First-principles data

With r2SCAN+rVV10 with HSE06 band edges, we obtain for P6_3/mmc BN(0001) covered by Fd-3m C(111), lattice match 2 a valence band discontinuity ΔEv (positive if higher in C) of -0.429 eV and a conduction band discontinuity ΔEc (positive if higher in C) of -0.641 eV.

Calculations on Cmc2_1 Rb2Se3(110) covered by Cmc2_1 K2Se3(110) with r2SCAN+rVV10 with HSE06 band edges yield a valence band discontinuity ΔEv (positive if higher in K2Se3) of -0.0554 eV and a conduction band discontinuity ΔEc (positive if higher in K2Se3) of -0.116 eV.